First-principles data

r2SCAN+rVV10 predicts that a surface O atom (bonded to H and Zn, and to B of the adsorbate; donating an H bond to O; level with the adsorbate-free surface's top heavy atom) beside the adsorbed product of the step O-H* + BCl3 → O-BCl2* + HCl on hydroxylated wurtzite ZnO(10-10), with 3.0 terminal OH, 3.0 bridging OH and 3.0 H<sub>2</sub>O per nm² of surface (at a coverage of 0.75/nm²) (remark: the product may have lower forms) has a bonded O–H distance of 0.97 Å, a bonded O–Zn distance of 2.06 Å, a substrate–adsorbate bond distance d(O–B) of 1.48 Å and a H···A contact length of the donated hydrogen bond (A = O) of 2.24 Å.

r2SCAN+rVV10 gives an O atom (in C8H19N2OW; bonded to H and W, and to Hf of the surface) of the adsorbed product of the step O-W(NtBu)2(NMe2)* + H2O → O-W(NtBu)2(OH)* + HNMe2 (earlier: W(NtBu)2(NMe2)2 binds at O-H and loses NMe2 as HNMe2) on surface-hydroxylated m-HfO<sub>2</sub>(-111) (2.3 OH_t and 2.3 OH_br per nm²) (at a coverage of 0.76/nm²) (remark: the product may have lower forms) a bonded O–H distance of 0.96 Å, a bonded O–W distance of 2.00 Å, an O–Hf(surf) bond length of 2.29 Å and a height z (z = 0 at the top heavy atom of the adsorbate-free surface) of 0.3 Å.

r2SCAN+rVV10 predicts that a surface O atom (bonded to H and Ga, and to Al of the adsorbate; donating an H bond to O; level with the adsorbate-free surface's top heavy atom; one of 2 alike) beside the adsorbed product of the step O-H* + AlMe3 → O-AlMe2* + CH4 on GaN(0001), with OH on three in four of the top Ga atoms and H2O on the rest (coverage 0.95 per nm²) (remark: the slab has an unscreened polarization field; the surface is metastable, as it has a lower form; the product may have lower forms) has a bonded O–H distance of 1.00 Å, a bonded O–Ga distance of 1.90 Å, a substrate–adsorbate bond distance d(O–Al) of 1.86 Å and a H···A contact length of the donated hydrogen bond (A = O) of 1.73 Å.

r2SCAN+rVV10 gives a surface O atom (bonded to H and 2 La, and to Al of the adsorbate; 0.2 Å above the adsorbate-free surface's top heavy atom) beside the adsorbed product of the step O-H* + AlMe3 → O-AlMe2* + CH4 on hexagonal La<sub>2</sub>O<sub>3</sub>(0001) hydroxylated to 10.0 OH groups/nm² (at a coverage of 0.83/nm²) (remark: one of several forms of this termination; the surface is metastable, as it has a lower form; the product may have lower forms) a bonded O–H distance of 0.96 Å, a shortest O–La bond length of 2.64 Å, a longest O-La bond distance of 2.72 Å and a substrate–adsorbate bond distance d(O–Al) of 1.86 Å.

r2SCAN+rVV10 gives an O atom (bonded to H and C, and to Al of the surface; donating an H bond to F) of intact adsorbed acetylacetone (enol) on AlN (0001) face with adsorbed fluorine (F/top-layer Al atomic ratio = 0.75) (at a coverage of 1.00/nm²) (remark: the slab has an unscreened polarization field; a bond of the surface opens) a bonded O–H distance of 1.03 Å, a bonded O–C distance of 1.37 Å, an O–Al(surf) bond length of 1.93 Å, a H···A contact length of the donated hydrogen bond (A = F) of 1.46 Å and a height z (z = 0 at the top heavy atom of the adsorbate-free surface) of 0.1 Å.

r2SCAN+rVV10 gives a surface O atom (bonded to H and 3 In; 0.1 Å above the adsorbate-free surface's top heavy atom) beside reacted HCl (split into Cl (on In) and H (on O)) on bare bixbyite In2O3(111) (coverage 0.56 per nm²) (remark: other products may be lower) a bonded O–H distance of 0.96 Å, a shortest O–In bond length of 2.28 Å and a longest O-In bond distance of 2.33 Å.

r2SCAN+rVV10 gives a surface O atom (bonded to H and Zr, and to Ga of the adsorbate; level with the adsorbate-free surface's top heavy atom; one of 2 alike) beside the adsorbed product of the step O-H* + GaMe3 → O-GaMe2* + CH4 on hydroxylated monoclinic ZrO2(-111), with 2.3 terminal OH, 2.3 bridging OH and 2.3 H2O per nm² (coverage 0.75 per nm²) (remark: the product may have lower forms) a bonded O–H distance of 0.97 Å, a bonded O–Zr distance of 2.20 Å and a substrate–adsorbate bond distance d(O–Ga) of 1.93 Å.

r2SCAN+rVV10 predicts that a surface O atom (bonded to H and Si, and to Ni of the adsorbate; 0.1 Å below the adsorbate-free surface's top heavy atom) beside the adsorbed product of the step O-H* + Ni(acac)2 → O-Ni(acac)* + Hacac on (101) surface of α-cristobalite SiO<sub>2</sub> with a single-silanol density of 4.9 nm⁻² (at a coverage of 0.61/nm²) (remark: the product may have lower forms) has a bonded O–H distance of 0.97 Å, a bonded O–Si distance of 1.66 Å and a substrate–adsorbate bond distance d(O–Ni) of 2.09 Å.